{"formula": "stannite Cu2HgSiTe4", "sg": "I-42m", "xc": "AM05", "computed highest occupied to lowest unoccupied eigenvalue gap [eV]": 0.043}
{"formula": "Zr2Ti3Ni2", "sg": "C2/m", "case": "(110) surface, 14.3 Å film", "xc": "vdW-DF3-opt2", "remark": "doubtful: it includes the strain energy of another functional's geometry", "surface energy γ [J/m²]": 2.32}
{"formula": "orthorhombic CaBa₃Te₃Se", "sg": "Amm2, #38", "xc": "HLE17", "directional harmonic mean hole mass ⟨1/m_h*⟩⁻¹ [m₀]": 0.549}
{"formula": "monoclinic CdPb₅S₆(010) surface", "sg": "C2/m, #12", "case": "6.2 Å thick film", "xc": "PBEsol", "surface energy γ [J/m²]": 0.60}
{"formula": "monoclinic PtSeTe", "sg": "P2₁/m, #11", "case": "neutral platinum on the tellurium site (Pt(Te)), periodic cell with 24 atoms", "xc": "LDA", "N(E) within ~0.4 eV of E_F [states/eV per atom]": 0.320}
{"formula": "cubic FeWV₂", "sg": "Fm3̄m, #225", "xc": "BEEF-vdW", "remark": "doubtful: the average over energy may be far from the value at the Fermi level itself, and can even change the other way", "N(E) within ~0.4 eV of E_F [states/eV per atom]": 0.920}
{"formula": "tetragonal Sn₃In₅Au₄", "sg": "I4̄2m, #121", "xc": "MACE-MPA-0 (machine-learned potential)", "ΔH_f [eV/atom]": -0.21}
{"formula": "tetragonal RhLaMgSi₂(100) surface", "sg": "I4̄m2, #119", "case": "6.2 Å thick film", "xc": "HSE06", "work function [eV]": 3.68}
{"formula": "monoclinic Co₃Ir₆ScZr₂", "sg": "C2/m, #12", "xc": "HSE06", "remark": "doubtful: it relaxed to a cell whose proportions differ from the given one's by over 8%", "magnetic moment [Bohr magnetons per atom]": 0.71}
{"formula": "ZrNbSb", "sg": "Pnma", "case": "neutral Zr vacancy, 24-atom cell", "xc": "PBEsol", "N(E) within ~0.4 eV of E_F [states/eV per atom]": 0.468}
{"formula": "MnMo5Ru2C4N4", "sg": "P3m1", "case": "close pair", "xc": "PET-OMat-S (machine-learned potential)", "remark": "doubtful: the cells may differ in a second way, such as a distortion that only some of them made, so their differences needn't come from the stated change", "pair association energy (negative favors association) [eV]": -0.437}
{"formula": "rhombohedral IrLi₆KO₆", "sg": "R3̄m, #166", "case": "neutral oxygen vacancy defect (Vac(O)), relative to the pure elements, supercell of 28 atoms", "xc": "LDA", "ΔE_f [eV]": 4.88}
{"formula": "monoclinic GaY₆As₂Se₃", "sg": "C2/m, #12", "case": "neutral yttrium vacancy defect (Vac(Y)) (next to 2 As, 1 Ga and 3 Se), relative to the pure elements, supercell of 36 atoms", "xc": "r2SCAN", "ΔE_f [eV]": 3.36}
{"formula": "orthorhombic VMoW₂Te₈", "sg": "Pmm2, #25", "case": "niobium substitutional on tungsten (Nb(W)) (site 1 of 2), 1/4 substitution", "xc": "rVV10", "N(E) within ~0.4 eV of E_F [states/eV per atom]": 0.443, "spin polarization around the Fermi energy [%]": -7.72, "total spin magnetic moment of the cell [Bohr magnetons]": 2.209, "maximum atom-resolved spin moment [Bohr magnetons]": 0.931}
{"formula": "orthorhombic NbTi₄Zr₂N₇", "sg": "Immm, #71", "xc": "r2SCAN", "unit-cell parameter a [Å]": 3.076, "lattice parameter b [Å]": 4.388, "lattice parameter c [Å]": 21.66}
{"formula": "rhombohedral Zn₃Cd₂SSe₄", "sg": "R3m, #160", "case": "indium substitutional on cadmium (In(Cd)) (next to 3 S and 1 Se), 1/8 substitution", "xc": "r²SCAN+D4", "energy of substitution [eV]": 1.24}
{"formula": "orthorhombic CuNaRbAs", "sg": "Ama2, #40", "xc": "PET-OMat-S (machine-learned potential)", "average volume per atom [Å^3/atom]": 27.3}
{"formula": "orthorhombic BiSnAu₃Sb", "sg": "Cmcm, #63", "xc": "optB88-vdW", "remark": "doubtful: the cell and its end members may not have kept one structure", "formation energy referenced to the I4/mmm phases of Au₃SnSb₂ and Au₃SnBi₂ [meV/atom]": 4.133}
{"formula": "orthorhombic Sn₂ZnIn₂Mg", "sg": "Ibam, #72", "xc": "r2SCAN", "N(E) within ~0.4 eV of E_F [states/eV per atom]": 0.352}
{"formula": "tetragonal FeRu₂Nb", "sg": "P4/mmm, #123", "xc": "HSE06", "remark": "doubtful: it includes the strain energy of another functional's geometry", "ΔH_f [eV/atom]": -0.38}
{"formula": "κ-AlCo₃C", "sg": "Pm3̄m, #221", "xc": "optB86b-vdW", "N(E) within ~0.4 eV of E_F [states/eV per atom]": 0.743}
{"formula": "monoclinic Zr₂Al₄C₅", "sg": "C2/m, #12", "case": "molybdenum substitutional on zirconium (Mo(Zr)), 1/6 substitution", "xc": "r2SCAN", "energy of substitution [eV]": 2.39}
{"formula": "CaZnGe", "sg": "P63/mmc", "xc": "r2SCAN", "unit-cell parameter a [Å]": 4.257, "lattice parameter c [Å]": 8.263, "mass per unit volume [g/cm^3]": 4.561, "average nearest-neighbor distance ⟨d_NN⟩ [Å]": 2.709, "minimum nearest-neighbour distance [Å]": 2.458}
{"formula": "orthorhombic PbMn₂Sc₂Si", "sg": "Imma, #74", "xc": "PBEsol", "bulk modulus B_0 [GPa]": 104}
{"formula": "IrRh", "sg": "Pmmn", "case": "(110) surface, 11.0 Å film", "xc": "LDA", "computed energy gap [eV]": 0.00}
{"formula": "WB", "sg": "C2/c", "case": "Ir substituting for W, 1 in 14", "xc": "PBEsol", "energy of substitution [eV]": 1.45}
{"formula": "HfV2O6", "sg": "C2/m", "case": "(110) surface, 6.5 Å film", "xc": "AM05", "remark": "doubtful: it includes the strain energy of another functional's geometry", "surface energy γ [J/m²]": 0.57}
{"formula": "monoclinic Al₂₅Sc₂Ti₉", "sg": "C2, #5", "case": "dopants far apart", "xc": "HSE12s", "N(E) within ~0.4 eV of E_F [states/eV per atom]": 0.434}
{"formula": "rock-salt GaTe", "sg": "Fm-3m", "case": "Si substituting for Ga, 1 in 27", "xc": "r2SCAN", "remark": "doubtful", "N(E) within ~0.4 eV of E_F [states/eV per atom]": 0.463}
{"formula": "orthorhombic CoZrGe", "sg": "Cmc2₁, #36", "xc": "HSE06", "remark": "doubtful: the cell isn't fully relaxed", "average volume per atom [Å^3/atom]": 15.5}
{"formula": "tetragonal CuAu₄", "sg": "I4/m, #87", "xc": "HSE06", "computed energy gap [eV]": 0.00}
{"formula": "orthorhombic Sn₄ZnPd₃La₂", "sg": "C222, #21", "case": "aluminum substitutional on tin (Al(Sn)) (site 1 of 3), 1/12 substitution", "xc": "rev-vdW-DF2", "remark": "doubtful: it includes the strain energy of another functional's geometry", "energy of substitution [eV]": -0.63}